Calculated properties

Fe₈Ga (space group C2/m, #12), (111) face; r²SCAN; WF 4.1 eV